DFT results

## ordered In₀.₅Ga₀.₅N (space group R3m), +1% [0001] uniaxial strain
DFT-PBEsol results
mean transverse strain: -0.235 %

## Ba4OBr6 (space group P63mc), -0.75% uniaxial strain along [0001]
DFT-PBE results
mean transverse strain: 0.207 %

## wurtzite BeO, +1.5% [0001] uniaxial strain
DFT-PBEsol results
mean transverse strain: -0.223 %

## HfSSe (space group P3m1), -3% [0001] uniaxial strain
PBE+D3(BJ) results
mean transverse strain: 0.228 %

## InGaAl2N4 (space group P3m1), +0.5% uniaxial strain along [1-100]
DFT-PBEsol results
mean transverse strain: -0.128 %

## β-PbO₂ (space group P4₂/mnm), -2% [001] uniaxial strain
DFT-PBE results
mean transverse strain: 0.926 %

## ordered Hf₀.₂₅Zr₀.₇₅O₂ (space group P4̄m2), +2.4% [110] uniaxial strain
DFT-r2SCAN results
mean transverse strain: -0.436 %

## ordered In₀.₅Ga₀.₅P (space group P3m1), +1% [112̄0] uniaxial strain
DFT-PBEsol results
mean transverse strain: -0.249 %

## HfOsSi (space group P-62m), +2.4% uniaxial strain along [11-20]
DFT-r2SCAN results
mean transverse strain: -0.675 %

## MoReS₃Se (space group P3m1), +3% [11̄00] uniaxial strain
PBE+D3(BJ) results
mean transverse strain: -0.667 %

## ordered W₀.₂₅Mo₀.₇₅Se₁.₅Te₀.₅ (space group P3m1), +2% [11̄00] uniaxial strain
rev-vdW-DF2 results
mean transverse strain: -0.388 %

## RuIrCo (space group P3m1), -1% [112̄0] uniaxial strain
DFT-PBEsol results
mean transverse strain: 0.232 %